First-principles data

KTh2SbTe3 in No. 9 was studied in r2SCAN+rVV10, where its formation energy from the elements equals -1.29 eV/atom. Within r2SCAN, Zr3Be4Te in P-6m2 is found to have a formation energy from the elements of -0.44 eV/atom.